First-principles data

H–Ge(100)(2×1) with one Ge–H bond per dimer atom, O atom (in HO3; bonded to 2 O) of reacted O3 (turned into HO3 (with H from the slab, on Ge)), 0.78 nm⁻² coverage by HSE06 ΔSCF on r2SCAN+rVV10 geometries (remark: not checked against measurements; other products may be lower; less sure, as electrons probably drifted into a level that the hole pulls down) → core-level O 1s binding-energy shift (relative to O bonded to 2 O in gaseous O3) -8.71 eV
(-111) facet of HfF4, reaction Hf(OCH3)2* + 2 F* → Hf vacancy + HfF2(OCH3)2(g) at a top Hf atom (originally bonded to 6 F), 1.78 nm² supercell by RPBE//r2SCAN+rVV10 (remark: not checked against measurements; a state may be metastable) → desorption energy of the etch product 1.18 eV
the reactant complex of the gas-phase protolysis GeCl4 + HN(CH3)2 → GeCl3N(CH3)2 + HCl, singlet by ωB97X-D3(BJ) → entropy at 298 K and 1 bar relative to the separated reactants -163.5 J/(mol K), total Hirshfeld charge on the first reactant's atoms -0.23 e
amorphous In-Zn oxide (In:Zn = 1:3), Zn atom (bonded to 4 O; 2.38 Å from the defect) at interstitial H (charge +1; as a hydroxyl; nearest metals Zn at 2.4 Å, Zn at 2.5 Å, Zn at 2.7 Å, In at 2.8 Å and Zn at 3.0 Å) by DFT (r2SCAN) (remark: such values missed their lab check; a learned potential made the glass) → quadrupole coupling C_Q of ⁶⁷Zn 11.9 MHz, field-gradient asymmetry η 0.71
amorphous In-Ga-Zn oxide (In:Ga:Zn = 2:3:1), O atom (bonded to 1 Ga and 2 Zn at 1.82 to 1.98 Å), defect-free, quenched sample 5 by DFT (r2SCAN) (remark: such values missed their lab check; a learned potential made the glass) → quadrupole coupling C_Q of ¹⁷O 5.42 MHz, field-gradient asymmetry η 0.55
NiSi [Pnma, no. 62], O_Ni–O_Ni pair (both O atoms off-center), MnP type structure, 96-site supercell, 4.72 Å apart, on lattice sites 2.69 Å apart, sharing no host neighbours, each O beside 3 Si by DFT (r2SCAN) → change in the relaxation volume on pairing 0.0 Å³, largest displacement of a host atom 0.32 Å, Bader charge of O -1.73 e, shortest O-Si distance 1.74 Å, displacement of O off the lattice site 1.14 Å
chlorine interstitial in melt-quenched amorphous InGaZnO4 (270 K/ps) by hybrid DFT (HSE06) (remark: a learned potential made the glass; not checked against measurements; a lower hop is often missed; one hop doesn't show how mobile it is) → standard deviation over sites of the lowest single-hop barrier (charge -1, Cl moves to another place) 0.51 eV
F-covered bixbyite Y2O3(111) with 3.1 F atoms per nm², reaction Y(OCH3)3* → Y vacancy + Y(OCH3)3(g) at a top Y atom (originally bonded to 3 O and 3 F), 1.94 nm² supercell by RPBE//r2SCAN+rVV10 (remark: not checked against measurements) → desorption energy of the etch product 5.61 eV
C-substituted t-phase ZrO2 (space group P42/nmc), 1.56% of anion sites C, 1.56% of O sites vacant for charge compensation, no external stress, supercell composition Zr32CO62 by r2SCAN+rVV10 → volume per cation site 33.56 Å³
a-In-Ga-O (cation ratio In:Ga = 1:5), O atom (bonded to 1 In and 2 Ga at 1.86 to 2.06 Å), quenched structure 3, no defects by DFT (r2SCAN) (remark: such values missed their lab check; a learned potential made the glass) → quadrupole coupling C_Q of ¹⁷O 4.71 MHz, field-gradient asymmetry η 0.35
Al3N4Y [Cm, no. 8], Al-site Re, alloy with ordered site occupancy, 2a crystallographic site with 4 adjacent nitrogen atoms, 1.96 Å away on average by DFT (r2SCAN) (remark: the spin is unsure) → unpaired electrons (charge +4) 0.0, unpaired electrons (charge +3) 1, unpaired electrons (charge +2) 2, unpaired electrons (charge +1) 1, unpaired electrons (charge 0) 2, unpaired electrons (charge -1) 1
one C atom on suspended graphene containing a double vacancy with its 4 rim C atoms replaced by N by HSE06-D3(BJ) on r2SCAN+rVV10 geometries (remark: r2SCAN+rVV10 missed the one such barrier measured; changing places with one of the sheet's atoms may be far easier; partly strain, at r2SCAN+rVV10's lattice constant) → energy relative to the free atom (at the transition state for passing through) -5.30 eV, energy relative to an adatom on the pristine sheet (at the transition state for passing through) -4.33 eV